First-principles data

1. Cd3Hg2Se3S2 (Cm): Stillinger-Weber (force field) polycrystalline shear wave velocity 2.100 km s⁻¹, θ$_{D}$ from the mean sound velocity 233.4 K
2. TiPd2 (I4/mmm): HSE12 near-Fermi-level density of states (DOS, window half-width ≈ 0.4 eV) 0.386 states/eV per atom
3. Ti$_{5}$Pd (P2/m): EAM (force field) arithmetic mean of the Voigt and Reuss shear moduli 29.71 GPa, aggregate Young's modulus Y (VRH) 82.63 GPa, ν$_{VRH}$ 0.391, speed of sound (longitudinal, polycrystalline) 5.506 km s⁻¹, polycrystalline shear wave velocity 2.332 km s⁻¹, θ$_{D}$ from the mean sound velocity 302.3 K
4. Sn$_{2}$OF$_{5}$ (C2/m), germanium on the tin site (GeSn) (site 1 of 3), 12.5% Ge doping: DFT (LDA) calculated width of the largest electronic gap close to E$_{F}$ 2.114 eV, calculated energy separation between the highest filled and lowest empty states 2.114 eV
5. Ag$_{4}$CuIn$_{3}$ (P3m1), neutral indium vacancy (VIn) (site 2 of 3), 32-atom host supercell, chemical potentials taken from the elemental phases: PET-MAD-S 1.6 (machine-learned potential) (remark: doubtful: the cells may differ in a second way, such as a distortion that only some of them made, so their differences needn't come from the stated change) ΔE$_{f}$ 0.55 eV
6. Lu$_{8}$CNO$_{6}$ (Fm-3m): hybrid DFT (HSE06) bulk modulus B$_{0}$ 164 GPa
7. Y3AsTe2 (P-3m1): r2SCAN+SOC near-Fermi-level density of states (DOS, window half-width ≈ 0.4 eV) 0.476 states/eV per atom
8. NbPd$_{14}$Ag (P4/mmm), neutral niobium on the palladium site (NbPd) (site 5 of 5), 32-atom supercell: r2SCAN+SOC near-Fermi-level density of states (DOS, window half-width ≈ 0.4 eV) 0.761 states/eV per atom
9. U$_{2}$Co$_{3}$Si (P6$_{3}$/mmc): PBEsol+SOC net magnetic moment μ 0.05 μB per atom
10. Cu$_{2}$Al$_{2}$Se$_{3}$Te (C2): DFT-PBEsol arithmetic mean of the Voigt and Reuss shear moduli 28.37 GPa, aggregate Young's modulus Y (VRH) 74.80 GPa, ν$_{VRH}$ 0.318
11. In$_{2}$Ga$_{2}$S$_{3}$Se$_{3}$ (C2): HISS calculated width of the largest electronic gap close to E$_{F}$ 0.915 eV, calculated energy separation between the highest filled and lowest empty states 0.915 eV
12. beta-ZrSi (Cmcm), lead on the silicon site (PbSi), 1 out of 12: DFT-PBEsol near-Fermi-level density of states (DOS, window half-width ≈ 0.4 eV) 0.359 states/eV per atom
13. LuZnSn$_{2}$, (100)-oriented slab, thickness ~8 Å, Sc replacing the outermost Lu atoms: hybrid DFT (HSE06) calculated energy gap 0.00 eV
14. Sc$_{2}$AuAg$_{3}$ (P4mm), tungsten on the scandium site (WSc) (next to 9 Ag and 1 Au), 1 out of 8: DFT-PBEsol substitutional energy 3.59 eV
15. Al8PAs3Sb4 (Pm), Zn substituting for Al (site 7 of 8), 1 in 16: DFT-PBEsol calculated width of the largest electronic gap close to E$_{F}$ 0.413 eV, calculated energy separation between the highest filled and lowest empty states 0.000 eV
16. RhAl$_{8}$ (I4/mmm), (001) facet, 7.9 Å thick layer: hybrid DFT (HSE06) calculated energy gap 0.00 eV
17. MnPtNi$_{2}$N (P4/mmm), iron on the manganese site (FeMn), 1 out of 8: SevenNet-0 (machine-learned potential) substitutional energy 0.74 eV
18. HfPt$_{2}$S$_{6}$ (R-3), ultrathin sheet, number of layers: 2: vdW-DF3-opt1 m$_{h}$* (harmonic average over directions) 1.056 m_0
19. CuMn$_{5}$S$_{8}$ (I-4m2), germanium on the manganese site (GeMn) (4-fold site), 1 out of 10: optB88-vdW near-Fermi-level density of states (DOS, window half-width ≈ 0.4 eV) 0.562 states/eV per atom, spin polarisation of the electronic states near the Fermi level -65.85 %, total magnetic moment per cell 11.01 μB, maximum site-projected spin moment 3.486 μB
20. BaNiRuGe$_{2}$ (I-4m2): DFT-PBEsol volume per atom 19.9 Å³/atom
21. MnFe$_{2}$Pd$_{2}$Ni$_{7}$ (P-4m2), gold on the palladium site (AuPd), 1 out of 8: DFT-PBEsol near-Fermi-level density of states (DOS, window half-width ≈ 0.4 eV) 0.826 states/eV per atom, spin polarisation of the electronic states near the Fermi level -37.95 %, total magnetic moment per cell 56.79 μB, maximum site-projected spin moment 3.462 μB
22. Cd3Zn2S5 (C2), (100) surface, 8.9 Å film: r2SCAN+D4 calculated energy gap 1.67 eV
23. ZrTiVN$_{4}$ (Cmc2$_{1}$): r2SCAN+D3(BJ) volume per atom 9.9 Å³/atom
24. RuCu$_{2}$Al$_{6}$ (P-3m1), (11-20) facet, 8.1 Å thick layer: DFT (r2SCAN) γ$_{surf}$ 1.47 J/m^2